Simulation summary

[HSE06] monoclinic hafnium(IV) oxide, complex of interstitial O and a Zr atom occupying a Hf lattice site (Oᵢ–Zr_Hf): trap level E_t − E_v (+2/0) = 0.89 eV, trap depth E_c − E_t (+2/0) = 4.79 eV, trap level E_t − E_v (0/-2) = 2.47 eV, trap depth E_c − E_t (0/-2) = 3.21 eV
[HSE06] Ba₄Hf₃O₁₀ (space group I4/mmm), K atom occupying a Ba lattice site (KBa), 4e (0, 0, 0.3): trap level E_t − E_v (+1/-1) = 0.54 eV, trap depth E_c − E_t (+1/-1) = 4.64 eV
[r²SCAN+rVV10 with HSE06 band edges] Y3BiSe6 (space group P21/m), Y vacancy, site 2e at 0.34 0.25 0.92 (remark: further charges may be stable): trap level E_t − E_v (+3/+1) = 0.40 eV, trap depth E_c − E_t (+3/+1) = 1.75 eV, trap level E_t − E_v (+1/-3) = 0.69 eV, trap depth E_c − E_t (+1/-3) = 1.46 eV
[HSE06] MgBeO₂ (space group Pna2₁), H interstitial defect (Hᵢ): trap level E_t − E_v (+1/-1) = 4.63 eV, trap depth E_c − E_t (+1/-1) = 1.93 eV
[DD-RSH-CAM] CaHfTi₂O₇ (space group P1̄), Ca monovacancy (VCa), on the 2i (0.0, 0.25, 0.01) site: trap level E_t − E_v (+4/+2) = 0.98 eV, trap depth E_c − E_t (+4/+2) = 4.87 eV, trap level E_t − E_v (+2/+1) = 1.88 eV, trap depth E_c − E_t (+2/+1) = 3.98 eV
[r²SCAN+rVV10 with HSE06 band edges] Al₂Te₅ (space group C2/m), As atom occupying a Te lattice site (AsTe), on the 4i (0.41, 0, 0.12) site: trap level E_t − E_v (0/-1) = 0.04 eV, trap depth E_c − E_t (0/-1) = 1.38 eV
[r²SCAN with HSE06 band edges] Sr₂PO₃N (space group Pnma), interstitial Sr (Srᵢ) (remark: further charges may be stable): trap level E_t − E_v (+2/+1) = 3.91 eV, trap depth E_c − E_t (+2/+1) = 1.34 eV, trap level E_t − E_v (+1/0) = 4.49 eV, trap depth E_c − E_t (+1/0) = 0.76 eV
[DD-RSH-CAM] AgIn₃P₂Se₂ (space group P4̄m2), C atom occupying a P lattice site (CP): trap level E_t − E_v (0/-1) = 0.07 eV, trap depth E_c − E_t (0/-1) = 1.09 eV
[HSE06] BaSn₂O₃ (space group C2/c), H interstitial defect (Hᵢ): trap level E_t − E_v (+1/-1) = 1.34 eV, trap depth E_c − E_t (+1/-1) = 0.38 eV
[PBE0] beta-gallium sesquioxide (space group C2/m), complex of a Zr atom occupying a Ga lattice site and a Ge atom occupying a Ga lattice site (ZrGa–GeGa) (remark: at or just beyond a band edge in HSE06): trap level E_t − E_v (+2/0) = 4.58 eV, trap depth E_c − E_t (+2/0) = 0.32 eV
[HSE06] palmierite-type barium orthovanadate, O monovacancy (v_O), 6c site (0, 0, 0.33) (remark: further charges may be stable): trap level E_t − E_v (+2/+1) = 3.20 eV, trap depth E_c − E_t (+2/+1) = 2.19 eV, trap level E_t − E_v (+1/0) = 3.74 eV, trap depth E_c − E_t (+1/0) = 1.64 eV
[HSE06] PbTi2O6 (space group C2/m), interstitial O: trap level E_t − E_v (+1/0) = 2.05 eV, trap depth E_c − E_t (+1/0) = 0.17 eV
[HSE06] CuP₂Se (space group Pbca), I atom occupying a Se lattice site (ISe): trap level E_t − E_v (+1/0) = 0.55 eV, trap depth E_c − E_t (+1/0) = 0.91 eV, trap level E_t − E_v (0/-1) = 0.95 eV, trap depth E_c − E_t (0/-1) = 0.51 eV
[r²SCAN with HSE06 band edges] Ba₂AgSi₃ (space group Fddd), P atom occupying a Si lattice site (PSi), site (0.12, 0.47, 0.12), multiplicity 16, Wyckoff letter f: trap level E_t − E_v (+1/0) = 0.16 eV, trap depth E_c − E_t (+1/0) = 0.01 eV
[HSE06] β-divanadium pentoxide (space group P2₁/m), interstitial O (Oᵢ): trap level E_t − E_v (+1/0) = 2.18 eV, trap depth E_c − E_t (+1/0) = 0.71 eV
[HSE06] ScWN₃ (space group R3c), Nb atom occupying a W lattice site (NbW): trap level E_t − E_v (+3/-1) = 1.05 eV, trap depth E_c − E_t (+3/-1) = 1.39 eV